LDA gives Y-doped wurtzite GaN with Y on 16.7% of cation sites (stress-free, one quasi-random Ga40Y8N48 cell, uniform polarization reversal through the layered hexagonal structure) (remark: not checked against measurements) a switching barrier of 344.4 meV per formula unit and an energy of the reversed state relative to the start, with the dopants left in place of 2.8 meV per formula unit.
r²SCAN predicts that polar orthorhombic (Pca21) HfO2 with Al on 12.5% of the cation sites and compensating vacancies on 3.12% of the O sites (stress-free, one quasi-random Hf28Al4O62 cell, uniform polarization reversal with oxygen crossing the cation planes, through Pbcm) (remark: not checked against measurements; a more distorted form of the stress-free polar phase is lower) has a switching barrier of 197.0 meV per formula unit, an energy of the reversed state relative to the start, with the dopants left in place of 21.0 meV per formula unit and a spontaneous polarization (half the charge switched along c) of 85.8 μC/cm².
HSE06 on r2SCAN+rVV10 geometries gives Pca2₁ ZrO2 with 3.12% Y on cation sites and 1.56% F on anion sites (stress-free, one quasi-random Zr31YO63F cell, lowest unconstrained path found for polarization reversal in 32 formula units) (remark: not checked against measurements; its saddle is one of uniform reversal) a switching barrier of 39.4 meV per formula unit.
LDA gives tin-doped ZrO2 in the polar Pca2_1 phase, Sn on 18.8% of cation sites (stress-free, one quasi-random Zr26Sn6O64 cell, uniform polarization reversal through the tetragonal structure) (remark: not checked against measurements) a switching barrier of 30.3 meV per formula unit, an energy of the reversed state relative to the start, with the dopants left in place of 1.3 meV per formula unit and a spontaneous polarization (half the charge switched along c) of 50.9 μC/cm².
r²SCAN predicts that w-GaN:(Mg,O) with Mg substituting 4.17% of cations and O substituting 4.17% of anions (stress-free, one quasi-random Ga46Mg2N46O2 cell, lowest unconstrained path found for polarization reversal in 48 formula units) (remark: not checked against measurements) has a switching barrier of 107.8 meV per formula unit.
GGA-PBEsol gives La,Nb-codoped polar orthorhombic Hf0.5Zr0.5O2 (Pca2₁) with 12.5% La and 12.5% Nb on the cation sites (stress-free, one quasi-random Hf12Zr12La4Nb4O64 cell, uniform polarization reversal through the tetragonal structure) (remark: not checked against measurements) a switching barrier of 12.9 meV per formula unit, an energy of the reversed state relative to the start, with the dopants left in place of -9.8 meV per formula unit and a spontaneous polarization (half the charge switched along c) of 48.8 μC/cm².
r²SCAN predicts that Y-doped wurtzite GaN with Y on 8.33% of cation sites ((0001) film at -1% biaxial strain, one quasi-random Ga44Y4N48 cell, uniform polarization reversal through the layered hexagonal structure) (remark: not checked against measurements) has a switching barrier of 540.3 meV per formula unit and an energy of the reversed state relative to the start, with the dopants left in place of 0.4 meV per formula unit.
r2SCAN+rVV10 gives polar orthorhombic (Pca21) HfO2 with Ba on 3.12% of the cation sites and compensating vacancies on 1.56% of the O sites ((111) film at +1% biaxial strain, one quasi-random Hf31BaO63 cell, uniform polarization reversal through the tetragonal structure) (remark: not checked against measurements; the tetragonal structure is distorted) a switching barrier of 76.1 meV per formula unit, an energy of the reversed state relative to the start, with the dopants left in place of 46.5 meV per formula unit, a spontaneous polarization (half the charge switched along c) of 46.6 μC/cm² and a spontaneous polarization (normal to the film) of 26.8 μC/cm².